Calculated properties

Crystal, Symmetry, Case, Method, Remark, Spin polarization P close to the Fermi level [%]
RhCoAl2, P4/mmm, "(110) face, slab thickness = 8.3 Å", PBE, doubtful, -10.27
Co3Cu, Pm-3m, "(111) surface, 6.1 Å film", PW91, doubtful, -79.97
Al2Cu, -, "(100)-oriented film, thickness ≈ 9 Å, Co substituted for the outermost Al", PBE, doubtful, -34.88
CrPtTe2, P-3m1, "(11-20) surface, 8.4 Å film", PBEsol, doubtful, 11.73